Computed values

formula & space group & system & theory & remark & result \\
\hline
ScGaAl & P$\bar{6}$m2 & point defect Ta$_{Sc}$, 1 of 12 replaced & r2SCAN meta-GGA & doubtful & substitution energy E$_{sub}$ 1.8 eV \\
LaY$_{2}$AlO$_{6}$ & Pmn2$_{1}$ & point defect Lu$_{La}$, 1 of 4 replaced & PET-OMat-S (machine-learned potential) & - & substitution energy E$_{sub}$ -0.7 eV \\
HfTa$_{2}$MoC$_{4}$ & I$\bar{4}$m2 & - & PBEsol+DMFT & - & largest long-lived d-shell local moment in the paramagnetic state 0.183 Bohr magnetons; max. instantaneous d moment 1.744 Bohr magnetons \\
Fe$_{2}$HfSi$_{2}$ & Pbcm & (010) surface, 13.9-Å-thick slab & optB86b-vdW & doubtful: it includes the strain energy of another functional's geometry & γ$_{surf}$ 2.6 J/m² \\
Ca2Ag2Al5Ga & Amm2 & - & DFT (PBEsol) & - & density of states within about 0.4 eV of the Fermi energy 0.347 states/eV per atom; ΔH$_{mix}$ relative to CaAgGa$_{3}$ (I4mm) and CaAgAl$_{3}$ (I4mm) -22.34 meV per atom \\
americium trichloride & P6$_{3}$/m & (0001) surface, 6.2-Å-thick slab & PBEsol+U & - & maximum spin magnetic moment on a single atom 6.316 Bohr magnetons \\
face-centered cubic zirconium & - & (110) surface, 11.0-Å-thick slab & HSE06 hybrid DFT & - & density of states within about 0.2 eV of the Fermi energy 1.066 states/eV per atom \\
YFeGe & I4/mmm & (100) surface, 8.0 Å film & DFT (PBEsol) & - & γ$_{surf}$ 1.8 J/m² \\
TiCu$_{8}$ & I4/mmm & - & PBEsol+DMFT & - & largest long-lived d-shell local moment in the paramagnetic state 0.406 Bohr magnetons; max. instantaneous d moment 1.694 Bohr magnetons; quasi-particle mass in units of the bare band mass 1.166 \\
PtBi$_{2}$Se & R$\bar{3}$m & - & r²SCAN+SOC & doubtful: it includes the strain energy of another functional's geometry & E$_{form}$ -0.1 eV/atom \\
Sc$_{4}$Pt$_{2}$PdCu & R$\bar{3}$m & point defect Ga$_{Pt}$, 1 of 8 replaced & r2SCAN meta-GGA & - & density of states within about 0.4 eV of the Fermi energy 0.582 states/eV per atom \\
β-RbCO$_{2}$ & - & (010) surface, 5.6-Å-thick slab & r2SCAN meta-GGA & - & WF 3.6 eV \\